First-principles data

When a C antisite on the Si site neighboring Mg at the Si position (C_Si–Mg_Si) in 4H-SiC (4H polytype, charge +1, Cs symmetry) is calculated with PBEsol at r2SCAN's lattice (remark: the ground state's spin is unsure), the d_min(C–C) at the defect is 1.432 angstrom.